Task: estimate the HSE06 result for Nb_Hf–Si_Hf in m-hafnium dioxide (spin-1/2 center with charge 0 and roughly C1 symmetry).
Answer: net spin on all the Hf atoms 0.04 electrons, net spin on all the Nb atoms 0.77 electrons, net spin on all the O atoms 0.19 electrons and net spin on all the Si atoms 0.00 electrons